Simulation summary

an isolated pair of neutral W and Tl atoms, lowest electronic state found, head-on collision, by centre-of-mass energy | scalar-relativistic MP2 (remark: not checked against measurements; lacks spin-orbit coupling, which matters here) | minimum approach distance at an energy of 100 eV 1.280 angstrom
an isolated pair of neutral Ti and Sb atoms, lowest electronic state found, head-on collision, by centre-of-mass energy | scalar-relativistic ωB97M-V (remark: not checked against measurements) | minimum approach distance at an energy of 1 eV 2.017 angstrom | minimum approach distance at an energy of 3 eV 1.897 angstrom | minimum approach distance at an energy of 10 eV 1.684 angstrom | minimum approach distance at an energy of 30 eV 1.428 angstrom | minimum approach distance at an energy of 100 eV 1.131 angstrom | minimum approach distance at an energy of 300 eV 0.855 angstrom
Au–Au pair (neutral atoms, isolated), lowest electronic state found, head-on collision, vs. center-of-mass energy | scalar-relativistic ωB97M-V (remark: not checked against measurements) | minimum approach distance at an energy of 1000 eV 0.792 angstrom | minimum approach distance at an energy of 3000 eV 0.596 angstrom
isolated W⁰–Bi⁰ atom pair, lowest electronic state found, head-on collision, vs. center-of-mass energy | scalar-relativistic Hartree-Fock (remark: not checked against measurements; lacks spin-orbit coupling, which matters here) | minimum approach distance at an energy of 1 eV 2.347 angstrom | minimum approach distance at an energy of 3 eV 2.173 angstrom | minimum approach distance at an energy of 10 eV 1.913 angstrom | minimum approach distance at an energy of 30 eV 1.638 angstrom | minimum approach distance at an energy of 100 eV 1.321 angstrom
isolated Tc⁰–Sn⁰ atom pair, lowest electronic state found, head-on collision, vs. center-of-mass energy | scalar-relativistic r2SCAN (remark: not checked against measurements) | minimum approach distance at an energy of 300 eV 0.947 angstrom | minimum approach distance at an energy of 1000 eV 0.703 angstrom | minimum approach distance at an energy of 3000 eV 0.505 angstrom
isolated Sc⁰–Tl⁰ atom pair, lowest electronic state found, head-on collision, vs. center-of-mass energy | scalar-relativistic LDA (remark: not checked against measurements) | minimum approach distance at an energy of 300 eV 0.882 angstrom | minimum approach distance at an energy of 1000 eV 0.644 angstrom | minimum approach distance at an energy of 3000 eV 0.4563 angstrom
isolated Si⁰–Rh⁰ atom pair, lowest electronic state found, head-on collision, vs. center-of-mass energy | scalar-relativistic Hartree-Fock (remark: not checked against measurements) | minimum approach distance at an energy of 1 eV 1.823 angstrom | minimum approach distance at an energy of 3 eV 1.680 angstrom | minimum approach distance at an energy of 10 eV 1.463 angstrom | minimum approach distance at an energy of 30 eV 1.248 angstrom | minimum approach distance at an energy of 100 eV 1.002 angstrom | minimum approach distance at an energy of 300 eV 0.767 angstrom
isolated Sr⁰–Nb⁰ atom pair, lowest electronic state found, head-on collision, vs. center-of-mass energy | scalar-relativistic MP2 (remark: not checked against measurements) | minimum approach distance at an energy of 3 eV 1.957 angstrom | minimum approach distance at an energy of 10 eV 1.696 angstrom | minimum approach distance at an energy of 30 eV 1.451 angstrom | minimum approach distance at an energy of 100 eV 1.165 angstrom | minimum approach distance at an energy of 300 eV 0.910 angstrom | minimum approach distance at an energy of 1000 eV 0.648 angstrom
isolated La⁰–Ir⁰ atom pair, lowest electronic state found, head-on collision, vs. center-of-mass energy | scalar-relativistic ωB97M-V (remark: not checked against measurements) | minimum approach distance at an energy of 1000 eV 0.769 angstrom | minimum approach distance at an energy of 3000 eV 0.569 angstrom
an isolated pair of neutral Co and Pt atoms, lowest electronic state found, head-on collision, by centre-of-mass energy | scalar-relativistic CCSD(T) (remark: not checked against measurements; lacks spin-orbit coupling, which matters here; less sure, as one determinant describes the pair poorly) | minimum approach distance at an energy of 1 eV 1.763 angstrom | minimum approach distance at an energy of 3 eV 1.682 angstrom | minimum approach distance at an energy of 10 eV 1.527 angstrom
an isolated pair of neutral Ta and Re atoms, lowest electronic state found, head-on collision, by centre-of-mass energy | scalar-relativistic Hartree-Fock (remark: not checked against measurements) | minimum approach distance at an energy of 300 eV 0.978 angstrom | minimum approach distance at an energy of 1000 eV 0.756 angstrom | minimum approach distance at an energy of 3000 eV 0.577 angstrom
an isolated pair of neutral Mo and Te atoms, lowest electronic state found, head-on collision, by centre-of-mass energy | scalar-relativistic MP2 (remark: not checked against measurements) | minimum approach distance at an energy of 1000 eV 0.707 angstrom | minimum approach distance at an energy of 3000 eV 0.507 angstrom